DFT (r2SCAN) run on an O vacancy in a stack of orthorhombic Hf0.5Zr0.5O2 between TiN(111) electrodes with 5.6 more O per nm², 8.9 Å from the electrode's outer plane at interface 1, in the orthorhombic Hf0.5Zr0.5O2, at a site bonded to 2 Hf + 2 Zr, 6.3×10¹³ per cm² (remark: one site in one model; the oxide holds a little charge at the Fermi level) finished: charge state of the defect when the electrode sets the Fermi level = 0.00 e
LAK run on La at Hf's lattice site in an m-HfO₂(010) stack between TiN(001) electrodes, excess O 3.7 nm⁻², monoclinic HfO₂ region, 10.8 Å away from the last atomic plane of the electrode at interface 2, bonded to 7×O, 9.4×10¹³ cm⁻² (remark: one site in one model) finished: charge state of the defect when the electrode sets the Fermi level = -1 e, Bader electrons gained by the electrode from the defect = -0.43, Bader charge of the La atom = 2.17 e
DFT (r2SCAN) run on H_i in a supercell of m-HfO₂(010) between W(110) electrode slabs, in HfO₂ (monoclinic), d = 10.2 Å from the outer electrode plane at interface 2, 9.4x10^13 cm^-2 (remark: one site in one model) finished: charge state of the defect when the electrode sets the Fermi level = -1 e, Bader electrons gained by the electrode from the defect = -0.26, Bader charge of the H atom = -0.53 e, shortest bond length of the H atom, to Hf = 1.96 Å
DFT (r2SCAN) run on interstitial H atom in a symmetric Mo(110)/amorphous Al₂O₃/Mo(110) structure, 5.9 Å from the electrode's outer plane at interface 1, in the amorphous Al₂O₃, 8.9×10¹³ per cm² (remark: one site in one model) finished: charge state of the defect when the electrode sets the Fermi level = 1 e, Bader electrons gained by the electrode from the defect = 0.31, Bader charge of the H atom = 0.59 e, shortest bond length of the H atom, to O = 0.970 Å
LAK run on interstitial H in a stack of amorphous HfO2 and amorphous SiO2 between TiN(001) electrodes with 1.7 more O per nm², 10.9 Å from the electrode's outer plane at interface 1 (with the amorphous HfO2) and 1.4 Å from the boundary between the oxides, in the amorphous HfO2, 8.6×10¹³ per cm² (remark: one site in one model; the charge is unsure) finished: charge state of the defect when the electrode sets the Fermi level = -1 e
DFT (r2SCAN) run on La on Hf's site in a stack of monoclinic HfO2(010) between Mo(110) electrodes with 5.6 more O per nm², 5.3 Å from the electrode's outer plane at interface 1, in the monoclinic HfO2, at a site bonded to 7 O, 9.4×10¹³ per cm² (remark: one site in one model) finished: charge state of the defect when the electrode sets the Fermi level = -1 e, Bader electrons gained by the electrode from the defect = -0.39, Bader charge of the La atom = 2.14 e, shortest bond length of the La atom, to O = 2.24 Å
LAK run on an O vacancy in a stack of amorphous Al2O3 between W(110) electrodes with 6.2 more O per nm², 7.5 Å from the electrode's outer plane at interface 1, in the amorphous Al2O3, at a site bonded to 3 Al, 8.8×10¹³ per cm² (remark: one site in one model) finished: charge state of the defect when the electrode sets the Fermi level = 2 e